* LaMnPS (space group P4/nmm), at 4 GPa: r2SCAN+rVV10 calculated band gap 0.00 eV
* Ba₂TiVO₆ (space group P4/mmm), uniaxially strained by +3% along [001]: LAK calculated band gap 0.00 eV
* VSSe, sheet, -1% biaxial strain in its plane: DFT-HSE06 calculated band gap 1.14 eV
* CuAlCr₄S₈ (space group F-43m), (001) plane strained biaxially by +1.5%: DFT-PBE (remark: doubtful: the gap is so narrow that the bands may be crossed or inverted) calculated band gap 0.12 eV
* Sn3SiO8 (space group Pmmm): HSE06@PBE calculated band gap 2.95 eV
* Ga₂SeTe₂, atomically thin sheet, in the unit cell of Sb₂SeTe₂: RPBE calculated band gap 0.00 eV
* zinc monoxide (ZnO), uniaxially strained by +1.2% along [0001]: HSEsol calculated band gap 2.27 eV [measured: unstrained ZnO (wurtzite, P63mc): band gap 3.35 eV (300 K, direct)]
* LaYAl₂O₆ (space group R32): PBE0+D3(BJ)-ATM calculated band gap 6.93 eV